DFT results

## TiGeSi [C2/c], -0.8% biaxial strain in the (001) plane
WC results
mean density of states in a window of roughly ±0.2 eV centred on E<sub>F</sub>: 0.362 states/eV per atom

## Ga2PSb [R3m]
DFT (PBEsol) results
mean density of states in a window of roughly ±0.2 eV centred on E<sub>F</sub>: 0.042 states/eV per atom

## diplatinum silicide (Pt<sub>2</sub>Si) [I4/mmm, tetragonal], +0.5% (001) biaxial strain
PBEsol+SOC results
mean density of states in a window of roughly ±0.2 eV centred on E<sub>F</sub>: 0.276 states/eV per atom
average Fermi velocity: 8.938 10⁵ m/s

## CrNbS<sub>4</sub> [P-6m2, hexagonal], (0001) biaxial strain, ε<sub>∥</sub> = +1%, ε<sub>⊥</sub> = 0
DFT (PBE) results
remark: doubtful
mean density of states in a window of roughly ±0.2 eV centred on E<sub>F</sub>: 0.518 states/eV per atom

## MnFePdNi [Pmm2, orthorhombic]
WC results
mean density of states in a window of roughly ±0.2 eV centred on E<sub>F</sub>: 0.873 states/eV per atom
average Fermi velocity: 3.083 10⁵ m/s
spin polarization near the Fermi level: -44.19 %
largest on-site spin moment: 3.337 μB

## Ba<sub>3</sub>N [P6<sub>3</sub>/mcm, hexagonal], uniaxially strained by +1% along [0001], zero transverse strain
PBE+D3 results
mean density of states in a window of roughly ±0.2 eV centred on E<sub>F</sub>: 0.718 states/eV per atom
E<sub>strain</sub>: 0.786 meV per atom
uniaxial stress (tension positive): 0.516 GPa

## CoCuAl<sub>2</sub> [P4/mmm, tetragonal]
r2SCAN meta-GGA results
mean density of states in a window of roughly ±0.2 eV centred on E<sub>F</sub>: 0.267 states/eV per atom
average Fermi velocity: 7.604 10⁵ m/s
spin polarization near the Fermi level: 8.64 %
largest on-site spin moment: 0.717 μB

## IrCu2Al [R3m], at 7.5 GPa
r2SCAN meta-GGA results
mean density of states in a window of roughly ±0.2 eV centred on E<sub>F</sub>: 0.414 states/eV per atom